First-principles data

At the HISS level, substitutional B on the Si site with added H near the Si4O5N2/Si(001) interface (Si side of interface 1, d = 7.7 Å) (remark: one site in one model; one charge is only metastable; the passivant doesn't stay bonded at the defect; the same calculation in HSE06 missed its lab check) shows a -1/-2 CTL with respect to the VBM of Si of 1.79 eV.

According to r2SCAN+rVV10, (Li, Zr)-codoped GaN in the rocksalt structure (8.33% and 16.7% of cation sites, respectively) (fully relaxed, single Ga36Zr8Li4N48 SQS) has an effective coordination number of gallium of 5.6, an average bond distance of Ga to its bonded neighbors of 2.108 Å, an effective coordination number of lithium of 5.7, an average bond distance of Li to its bonded neighbors of 2.237 Å, an effective coordination number of zirconium of 5.8 and an average bond distance of Zr to its bonded neighbors of 2.182 Å.

According to HISS + transition-state theory with r2SCAN prefactors, hydrogen interstitial (H_i) in amorphous In-Hf oxide with In:Hf = 5:1 (S5 (155-atom structural model)) (remark: a learned potential made the glass; the activation energy is too high, to judge by measurements on In-Ga-Zn oxides) has an E_a of defect diffusion in charge state +1, 100–400 °C of 1.20 eV and a log10 of the pre-exponential factor of the diffusion coefficient in cm²/s, q = +1, from 100 to 400 °C of -1.0.

According to LAK on r2SCAN geometries, an In atom (bonded to 6 O; 2.69 Å from the defect) at interstitial H (charge -1; as a hydroxyl; nearest metals Ga at 2.3 Å, In at 2.7 Å, In at 2.8 Å, In at 3.1 Å and Ga at 3.2 Å) in amorphous In-Ga-Zn oxide (In:Ga:Zn = 2:3:1) (remark: such values missed their lab check, which had only other elements; a learned potential made the glass; it may ionize in a larger cell; metals trap two of the electrons, and in HSE06 such forms are almost never as stable as charge +1) has an indium-115 quadrupolar coupling C_Q of -184 MHz.

According to RPBE//r2SCAN+rVV10, the removal of one surface atom as NO(g) on (100) face of cubic TaN carrying 10.4 adsorbed oxygen atoms per nm², with no adsorbates beforehand (in-plane supercell area: 0.77 nm2) (remark: not checked against measurements; a lower structure may exist; a rebuilt layer, which a real surface needn't reach; an upper bound; r2SCAN+rVV10's magnetism here may be an artefact; the slab may be too thin; the starting surface has a lower form) has a removal energy at the easiest site found, with any ligands taken from the surface of 7.16 eV.

According to r2SCAN+rVV10, the reaction O-Mg(C5H5)* + H2O → O-Mg(OH)* + CpH (co-reactant's ligand exchange; following O-H* + MgCp2 → O-Mg(C5H5)* + CpH; the grafted Mg is bonded to two O and one OH of the surface) on hydroxylated monoclinic HfO2(-111), with 2.3 terminal OH and 2.3 bridging OH per nm² (1.31 nm² cell) has a final-state Mg–O bond length (new bond) of 2.00 Å and a final-state H–O bond length (new bond) of 0.96 Å.

According to r2SCAN, the W-O pair (W on Mo's site and interstitial O) in Mo (space group Im-3m) (108-site supercell, pair distance 1.94 Å, no shared host neighbors, O coordinated to 4 Mo) has a closest O-Mo contact of 1.94 Å.

According to binary-encounter-Bethe (BEB) theory on G0W0 levels//ωB97X-D3(BJ), gaseous WCl4(OH) (name: tetrachloro(hydroxo)tungsten) (remark: not checked against measurements) has a total cross section for ionization by electron impact at 10 eV of 0.0988 Å², a total cross section for ionization by electron impact at 12 eV of 0.453 Å², a total cross section for ionization by electron impact at 15 eV of 2.86 Å², a total cross section for ionization by electron impact at 20 eV of 7.85 Å², a total cross section for ionization by electron impact at 30 eV of 14.4 Å² and a total cross section for ionization by electron impact at 50 eV of 19.4 Å².

According to DLPNO-CCSD(T)/CBS//B3LYP-D4 plus ωB97M-V/SMD solvation, CH3C(O)OOH + SiF3(SiH2SiH3) → CH3COOH + SiF3(OSiH2SiH3) (in water) (undissociated species, c = 1 mol/L, pure H2O as implicit solvent only) (remark: checked against only a few measurements) has a ΔG_rxn at 25 °C of -539.1 kJ/mol.

At the r2SCAN level, an O atom (bonded to 1 Ga and 2 Zn; 3.39 Å from the defect) at an O vacancy (charge +2; the missing O was bonded to 2 Ga and 1 Zn; nearest metals Ga at 1.9 Å, Ga at 2.0 Å, Zn at 2.0 Å, Zn at 3.2 Å and Ga at 3.3 Å) in non-crystalline Ga-Zn oxide of metal composition Ga:Zn = 2:1 (remark: not checked against measurements; a learned potential made the glass; includes a lasting rearrangement of the glass; without the cell's charged background, about 0.2 eV higher per unit of positive charge; with the core hole its sign may differ) shows an initial-state ΔBE(O 1s) vs. the O mean in the defect-free film of -0.77 eV and an initial-state ΔBE(O 1s) vs. the same atom without the defect of -0.26 eV.

According to r2SCAN on PBEsol geometries, randomly placed Br atoms on Ir sites in Ir (space group Fm-3m) (c = 5.8/100 per lattice site) has an electronic density of states at the Fermi energy, N(E_F) of 0.89 states/(eV atom).

At the PBEsol level, interstitial La (La_i) diffusion in cubic Y2O3 (path: the lowest for long-range travel, charge +3) (remark: not checked against measurements) shows an E_mig of 1.83 eV, an activation volume for migration (positive when the barrier increases with pressure) of 6.7 Å^3, a dE_m/dε for in-plane biaxial strain, (001) plane (ε > 0 in tension, min. over orientations) of -184 meV/%, a maximum ∂E_m/∂ε_biax over orientations, (001) plane, tensile strain positive of 9 meV/%, a lowest (signed) strain coefficient of the migration energy among orientations, under uniaxial tension along [110] of -94 meV/% and a largest (most positive) strain coefficient of the migration energy among orientations, under uniaxial tension along [110] of 26 meV/%.